First-principles data

Task: estimate the r2SCAN-D4//ωB97X-D3(BJ) result for the gas-phase dissociative electron attachment e⁻ + IrCp(CO)(thf) → Ir(CO)(thf) + Cp⁻ (thf: tetrahydrofuran) (remark: not checked against measurements).
Answer: thermochemical threshold at 0 K 1.07 eV

Q: What does B2GP-PLYP-D3(BJ)//ωB97X-D3(BJ) give for the gas-phase dissociative electron attachment e⁻ + MoCl4(thf)2 → MoCl4(thf)⁻ + THF (thf: tetrahydrofuran) (remark: not checked against measurements)?
A: The thermochemical threshold at 0 K is -1.63 eV.

Task: estimate the CCSD(T)//ωB97X-D3(BJ) result for the gas-phase dissociative electron attachment e⁻ + WO2H(OiPr) → WO2(OiPr)⁻ + H (remark: not checked against measurements; some of this molecule's thresholds have a large triples correction).
Answer: thermochemical threshold at 0 K 1.37 eV

Q: What does CCSD(T)//ωB97X-D3(BJ) give for the gas-phase dissociative ionization e⁻ + AlMe3(NMe3) → AlMe2(NMe3) + CH3⁺ + 2 e⁻ (remark: not checked against measurements)?
A: The thermochemical threshold at 0 K is 13.49 eV.